Calculated properties

Within DFT-PBEsol, the band of the Si-O stretch of O bonded to Mg and Si (one mode per cell) at the reacting site after the step Mg-O-H* + Hf(NMe2)4 → Mg-O-Hf(NMe2)3* + HNMe2 (earlier: MgCp2 binds at O-H and loses Cp as CpH, then H2O replaces the grafted group's Cp with OH, releasing CpH) on α-cristobalite SiO$_{2}$(101) surface with 4.9 single silanol groups per nm² (1.6 nm² cell) (remark: not checked against measurements; the product may have lower forms) is found to have an infrared intensity per cell for polarization perpendicular to the surface of 180 km/mol.
Within HSE06 on r2SCAN geometries, an In atom (with a share of the trapped electrons; neighbours O at 2.16, 2.21 and 2.33 Å; H at 1.91 Å; nearest metal Ga at 2.55 Å; 1.74 Å from the defect) at an O vacancy holding one H (charge -1; as H on metal; the missing O was bonded to 2 In, 1 Ga and 1 Zn; nearest metals In at 1.7 Å, Zn at 2.2 Å, Ga at 2.3 Å, In at 3.1 Å and Ga at 3.4 Å) in a-In–Ga–Zn–O with cation ratio In:Ga:Zn = 2:3:1 (remark: such values missed their lab check, which had only other elements; a learned potential made the glass; it may ionize in a larger cell; metals trap two of the electrons, and in HSE06 such forms are almost never as stable as charge +1) is found to have a ¹¹⁵In quadrupolar coupling constant C_Q of 191 MHz and an asymmetry parameter η of the electric field gradient tensor of 0.45.
S on Co sites at the coincidence-matched bcc Ta(110)/B20 CoSi(001) interface (one solute atom per 1.15 nm², matched at 6:15 surface cells, rotated by 1°, Ta strained by 2.7% and -3.2%) was studied in DFT-r2SCAN (remark: this method missed its lab check; an idealized interface, with no sites tried inside the Ta; r2SCAN probably overstates its magnetism; a lower, rearranged form isn't counted; the host has moments that may be an artifact; the interface was relaxed in a higher electronic state; a lower, rearranged form on a fracture surface isn't counted; the conductor would break within itself first), where its solute-induced change in the work of separation per solute atom in the Rice-Wang model, solute on the Ta side after fracture (negative = embrittling) equals -3.40 eV and its areal change in interface separation energy caused by the solute, solute left on the Ta surface equals -0.47 J m-2.
Within r2SCAN ΔSCF on r2SCAN+rVV10 geometries, a C atom (in C6H18N3Zr; bonded to 3 H and N; one of 6 alike) of the adsorbed product of the step N-H* + Zr(NMe2)4 → N-Zr(NMe2)3* + HNMe2 on (111)-oriented TiN with one NH on every N site of the next growth layer (coverage 1.08 per nm²) (remark: not checked against measurements; an idealized termination; the product may have lower forms) is found to have an initial-state part of the C 1s shift (relative to C bonded to 3 H and N in gaseous Zr(NMe2)4, a mean over 8 such atoms, after adding the adsorbate-free surface's work function) of -1.02 eV.
Within DFT-r2SCAN, $\mathrm{Si_{Al}}$–$\mathrm{H_{i}}$ in α-aluminum oxide (R$\bar{3}$c) (net spin 1 μB at charge +1 and 0 μB at charge 0, in a metastable form at charge 0) (remark: one charge is never the lowest (negative U)) is found to have a mass-weighted structural difference ΔQ = (Σ m$_{i}$ ΔR_i²)^½ between charge states +1 and 0 of 2.52 amu^½ Å and a max. atomic displacement, +1/0 of 0.28 angstrom.
Within HISS, a $\mathrm{Al_{Zr}}$ center in ordered Hf$_{0.5}$Zr$_{0.5}$O$_{2}$ (Pc) (net spin 2 μB at charge +1 and 1 μB at charge 0) (remark: the same atoms are lower as another defect; such values missed their lab check) is found to have a full width at half maximum of the emission band at 0 K for electron capture at charge +1 of 0.56 eV.
Pt-for-Nb substitution in amorphous NbN (mean over sites) was studied in PBEsol on r2SCAN geometries (remark: not checked against measurements; a learned potential made the glass), where its substitution energy relative to bulk Pt and bulk Nb equals 2.48 eV.
Within PBEsol on r2SCAN geometries, Be impurity in tungsten mononitride (Pm$\bar{3}$m) (rich limits set by the pure elements or spontaneous vacancies, ignoring other compounds) (remark: not checked against measurements) is found to have a W-rich equilibrium activation enthalpy of interstitial diffusion, with its most stable site as the zero of energy of 6.00 eV and a N-rich equilibrium activation enthalpy of interstitial diffusion, with its most stable site as the zero of energy of 6.00 eV.
Within DFT-PBEsol, hafnium impurity at the CSL Σ7 (21$\bar{3}$0)[0001] symmetric tilt boundary in close-packed hexagonal ruthenium (one solute atom per 0.61 nm²) (remark: only its sign in r2SCAN was checked against measurements; the host has moments that may be an artifact) is found to have a change in ideal work of separation per segregant atom, Rice-Wang thermodynamic model, segregant remaining at its as-fractured site (negative if embrittling) of 0.46 eV.
An O atom (bonded to 2 In, 1 Ga and 1 Zn; 3.79 Å from the defect) at interstitial H (charge +1; as a hydroxyl; nearest metals Zn at 2.4 Å, In at 2.5 Å, Zn at 2.5 Å, Ga at 2.6 Å and Zn at 2.7 Å) in a-In–Ga–Zn–O with cation ratio In:Ga:Zn = 3:2:1 was studied in LAK on r2SCAN geometries (remark: such values missed their lab check; a learned potential made the glass), where its ¹⁷O quadrupolar coupling constant C_Q equals -2.91 MHz.
Within HISS, a $\mathrm{N_{B}}$ center in h-boron nitride (net spin 1 μB at charge +1 and 0 μB at charge 0) (remark: such values missed their lab check) is found to have a reorganisation energy λ for q = +1, starting at the q = 0 equilibrium geometry of 1.10 eV, a Huang–Rhys factor S for relaxation in charge state +1 from the geometry of charge state 0 of 26, an effective phonon frequency ħΩ for charge state +1 in the +1/0 configuration coordinate diagram of 38 meV, a reorganisation energy λ for q = 0, starting at the q = +1 equilibrium geometry of 0.87 eV, a Huang–Rhys factor S for relaxation in charge state 0 from the geometry of charge state +1 of 11 and an effective phonon frequency ħΩ for charge state 0 in the +1/0 configuration coordinate diagram of 72 meV.
amorphous gallium zinc oxide (2:1 Ga:Zn) with one O replaced by N (at an O site originally bonded to Ga at 1.83 Å, Ga at 1.84 Å, Zn at 2.02 Å) was studied in HISS (remark: a learned potential made the glass; not checked against measurements, and a related check on crystals missed; a single hole may be bound too weakly; one site in one model), where its donor level (1+/0) below E$_{c}$ equals 2.45 eV, its acceptor level (0/1-) below E$_{c}$ equals 1.00 eV, its donor level (1+/0) above E$_{v}$ equals 1.67 eV and its acceptor level (0/1-) above E$_{v}$ equals 3.12 eV.
An N atom (in C6H18HfN3; bonded to 2 C and Hf; one of 3 alike) of the adsorbed product of the step Ge-H* + Hf(NMe2)4 → Ge-Hf(NMe2)3* + HNMe2 on Ge(111):H with a single H on every topmost Ge atom (coverage 0.80 per nm²) was studied in r2SCAN on r2SCAN+rVV10 geometries (remark: the product may have lower forms), where its ground-state partial charge on N from Bader analysis equals -1.30 e, its Bader atomic charge q(N) in the core-hole final state, hole charge counted equals -1.20 e and its Bader electrons gained by the adsorbate upon core-hole creation (overestimates the charge transfer) equals 0.21.
A free-standing 0.78 nm thick (10-11) film of NbSi2 (P6222) (20 atomic layers, both faces Si-terminated and cut 0.67 Å above the next Si layer, 300 K, current along [11-2-3]) was studied in DFT-r2SCAN (remark: not checked against measurements; partly reconstructed from the ideal cut), where its ballistic conductance per unit width equals 1.65 G₀/nm, its area-normalized ballistic conductance equals 0.164 ×10¹⁵ S/m², its ballistic conductance per unit area relative to bulk equals 0.445 and its CRTA conductivity divided by the bulk value at identical τ equals 0.185.
The recoil ejection of SiBr from the surface of Si(100)-(2×1), with one H on each dimer atom, then modified (H replaced by Br: 5.1 per nm²) (kick along the outward normal to the group SiBr as a whole, which has 3 Si-Si bonds to the surface and whose Si lies 2.08 Å below the highest atom, 1.18 nm² cell at 0 K, one trajectory after a recoil of 17.54 eV) was studied in r2SCAN molecular dynamics, where its SiBr displacement along the outward normal at t = 9.35 fs equals 0.52 angstrom, its SiBr displacement along the outward normal at t = 19.14 fs equals 1.03 angstrom, its SiBr displacement along the outward normal at t = 29.24 fs equals 1.53 angstrom, its SiBr displacement along the outward normal at t = 39.75 fs equals 2.00 angstrom, its SiBr displacement along the outward normal at t = 52.6 fs equals 2.56 angstrom and its SiBr displacement along the outward normal at t = 64.23 fs equals 3.04 angstrom.
Within PBEsol at r2SCAN's lattice, $\mathrm{Ca_{Ga}}$–$\mathrm{F_{i}}$ in gallium(III) nitride (charge -1, C1 symmetry, local vibrational mode: the highest of 9, mostly of atoms other than the defect's F) is found to have a vibrational frequency in the harmonic approximation of 792 cm⁻¹.
Within rev-vdW-DF2, an ordered monolayer of the phosphonic acid C8H19O3P (R-PO(OH)2 → RPO3H* + H*, R = octyl, H* on a surface anion) on clean monoclinic ZrO$_{2}$(001) (2.48 molecules per nm², 2 per cell) (remark: protons moved, so the layer isn't quite the equation's product; includes a rearrangement of the surface) is found to have a tail gauche bond count of 0 per cell, an average number of bonds between adsorbate and surface, N$_{b}$ of 4 per molecule and a mean molecule–substrate oxygen–zirconium bond distance of 2.27 angstrom.
Within DFT-PBEsol, the band of the rock of NH2 bonded to two Si (one mode per cell) at the reacting site before the step N-MoF5* + N2H4 → N-MoF4(NHNH2)* + HF (earlier: MoF6 binds at N-H and loses F as HF; one surface proton had also moved) on β-Si$_{3}$N$_{4}$(0001) (NH$_{2}$: 6.0 nm⁻², NH: 6.0 nm⁻²) (1.5 nm² cell) (remark: not checked against measurements) is found to have an infrared intensity per cell for polarization perpendicular to the surface of 4.6 km/mol.
Within optB88-vdW on rev-vdW-DF2 geometries, an ordered monolayer of the sulfonic acid C18H38O3S (R-SO3H → RSO3* + H*, R = octadecyl, H* on a surface anion) on bare hexagonal La$_{2}$O$_{3}$(0001) (2.99 molecules per nm², 2 per cell) (remark: not checked against measurements; includes a rearrangement of the surface) is found to have a reaction energy per molecule relative to the uncoated surface and gas-phase molecules (negative = favorable) of -4.77 eV.
A Ga atom (bonded to 4 O at 1.86 to 1.91 Å) in amorphous gallium zinc oxide with an atomic Ga:Zn ratio of 1:1 (defect-free, quenched sample 3) was studied in DFT-r2SCAN (remark: such values missed their lab check; a learned potential made the glass; the sign means little, as η is near 1), where its ⁷¹Ga quadrupolar coupling constant C_Q equals -20.2 MHz and its asymmetry parameter η of the electric field gradient tensor equals 0.97.
An N atom (bonded to 2 C and Mo, and to Mo of the surface; one of 3 alike) of intact adsorbed Mo(NMe2)4 on clean Mo(110) surface (coverage 0.89 per nm²) was studied in r2SCAN ΔSCF on r2SCAN+rVV10 geometries (remark: not checked against measurements; partly dissociated, with a bond stretched by over 18%), where its core-level N 1s binding-energy shift (relative to N bonded to 2 C and Mo in gaseous Mo(NMe2)4, after adding the adsorbate-free surface's work function) equals 0.03 eV, its initial-state part of the N 1s shift (relative to N bonded to 2 C and Mo in gaseous Mo(NMe2)4, after adding the adsorbate-free surface's work function) equals 2.16 eV and its final-state (screening) part of the N 1s shift (relative to N bonded to 2 C and Mo in gaseous Mo(NMe2)4, after adding the adsorbate-free surface's work function) equals -2.13 eV.
$\mathrm{C_{Si}}$–$\mathrm{Si_{C}}$ in 4H-silicon carbide (4H polytype, charge +1, spin 1/2, on the hexagonal site of C and the quasi-cubic site of Si, about Cs symmetry, nucleus: Si with 3 C at 1.85 to 1.87 Å and 1 Si at 2.26 Å, 2.26 Å from the atom with the most spin, mean of 2 alike) was studied in r2SCAN on HSE06 geometries, where its Voronoi atomic spin population ρ equals 0.086 electrons.
H⁺ release on reaction of aqueous [Mn(C$_{6}$H$_{5}$O$_{7}$)(H$_{2}$O)$_{4}$]⁻ with H$_{2}$O to form [Mn(C$_{6}$H$_{5}$O$_{7}$)(OH)(H$_{2}$O)$_{4}$]²⁻ (ligand, in any protonation state: citrate) was studied in ωB97M-V/SMD//B3LYP-D4 with 12 explicit outer waters (remark: this method missed its lab check; the method's mean absolute error on like measurements is 1.6 log units), where its negative base-10 logarithm of the acid dissociation constant at 25 °C equals 14.1 and its standard free energy of reaction (ΔG°_r, 25 °C) equals 80.3 kJ/mol.
Within a mean-field microkinetic model on RPBE//rev-vdW-DF2 (worse than guessing on published processes), thermal ALD of HfSi on Si-terminated HfSi(210) (axes b < c < a) from Hf(N(CH3)2)3Cp, then SiH3CH3 (doses: 10 Pa for 2 s then 100 Pa for 10 s, with 5 s purges) (remark: this model missed its lab check; the model has no sink for the precursor's carbon, so any that stays limits growth; no growth of HfSi; that may be false, as this functional puts deposition too far uphill) is found to have a net Hf gain per ALD cycle at a substrate temperature of 400 °C of 0.00 atoms/nm² and a net Si gain per ALD cycle at a substrate temperature of 400 °C of 0.00 atoms/nm².